First-principles data

## GaAs, interstitial Ti (Ti$_{i}$), charge +1, spin 3/2, about Td symmetry, nucleus: As with 4 Ga at 2.45 to 2.46 Å, 6.34 Å from the atom with the most spin, mean of 24 alike
HSE06 results
remark: the isotropic part lacks core polarization; in a test radical the isotropic part was over 25% off the all-electron value
A$_{iso}$(⁷⁵As): 2.41 MHz
⁷⁵As anisotropic hyperfine constant b (A∥ = a + 2b): 0.23 MHz